Crystal & Symmetry & Theory & Result \\
\hline
Ag$_2$NiGaF$_8$ & P2/m, #10 & r²SCAN+U & nearest neighbours (Ga–F) 1.88 Å; nearest neighbours (Ni–F) 1.97 Å; nearest neighbours (Ag–F) 2.21 Å \\
NbV$_3$Sn$_2$C$_2$ & P3m1, #156 & r2SCAN & nearest neighbours (V–C) 2.05 Å; nearest neighbours (Nb–C) 2.19 Å; nearest neighbours (V–Sn) 2.87 Å \\
V7Ni & I4/mmm & r2SCAN & nearest neighbours (V–V) 2.52 Å; nearest neighbours (V–Ni) 2.56 Å \\
Pb$_4$Sn$_3$WO$_{13}$ & R3m, #160 & r2SCAN & nearest neighbours (W–O) 1.89 Å; nearest neighbours (Sn–O) 2.04 Å; nearest neighbours (Pb–O) 2.28 Å \\
Zr$_3$Zn$_3$Al & Imm2, #44 & r2SCAN & nearest neighbours (Zn–Al) 2.49 Å; nearest neighbours (Zn–Zn) 2.50 Å; nearest neighbours (Zr–Zn) 2.88 Å \\
C$_8$H$_5$NO & P2$_1$/c, #14 & r²SCAN+rVV10 & nearest neighbours (C–H) 1.08 Å; nearest neighbours (C–N) 1.16 Å; nearest neighbours (C–O) 1.22 Å; nearest neighbours (C–C) 1.39 Å \\
Na$_3$CoCr$_3$Se$_8$ & R$\bar{3}$m, #166 & r2SCAN & nearest neighbours (Co–Se) 2.44 Å; nearest neighbours (Cr–Se) 2.53 Å; nearest neighbours (Na–Se) 2.96 Å \\
LaGaBi2 & P6/mmm & r²SCAN+rVV10 & nearest neighbours (Ga–Ga) 2.47 Å; nearest neighbours (Ga–Bi) 2.93 Å; nearest neighbours (Bi–Bi) 3.24 Å; nearest neighbours (La–Bi) 3.35 Å \\
LaCr4Se8 & R-3m & r2SCAN & nearest neighbours (Cr–Se) 2.50 Å; nearest neighbours (La–Se) 2.97 Å \\
LaCeN$_2$ & R$\bar{3}$m, #166 & r2SCAN & nearest neighbours (Ce–N) 2.53 Å; nearest neighbours (La–N) 2.65 Å \\
C10H8Cl2N2O3S2Sb2 & P-1 & r²SCAN+rVV10 & nearest neighbours (H–C) 1.08 Å; nearest neighbours (N–O) 1.33 Å; nearest neighbours (N–C) 1.35 Å; nearest neighbours (C–S) 1.73 Å; nearest neighbours (Sb–O) 1.94 Å; nearest neighbours (Sb–Cl) 2.55 Å \\
Fe$_6$Ge$_5$ & C2/m, #12 & r2SCAN & nearest neighbours (Fe–Fe) 2.34 Å; nearest neighbours (Fe–Ge) 2.41 Å \\